First-principles data

According to MACE-MPA-0 (machine-learned potential), CdHgTe₂ in P4̄m2, tetragonal has an excess enthalpy over a mechanical mixture of F4̄3m CdTe and F4̄3m HgTe of 1.622 meV atom⁻¹.